Computed values

compound & symmetry & system & method & result & measured \\
\hline
CoTiAl3 & P3m1 & - & PBEsol & ρ 4.033 g/cm^3; ⟨dNN⟩ 2.512 Å; a-axis length 4.114 Å; cell parameter along the c axis 5.273 Å; ⟨d⟩ from the Ti site to its 11 NNs 2.695 Å & - \\
bcc Ta & - & -0.75% isotropic strain within the (001) plane & PBEsol & ρ 17.11 g/cm^3; ⟨dNN⟩ 2.836 Å; min. Ta–1NN distance 2.836 Å; longest center-to-vertex distance in the Ta coordination polyhedron 2.836 Å; out-of-plane strain normal to (001) 0.932 % & unstrained Ta (Im-3m): density 16.6 g/cm³ (bulk) \\